Computed values

* baddeleyite-type HfO₂, lanthanum–scandium defect pair (La_Hf–Sc_Hf), charge -1, spin 1/2, about C1 symmetry, nucleus: La with 7 O at 2.23 to 2.47 Å, part of the defect, 2.35 Å from the atom with the most spin: r²SCAN on HSE06 geometries (remark: this charge is never the stable one) spin density integrated over the atom's Voronoi cell 0.026 electrons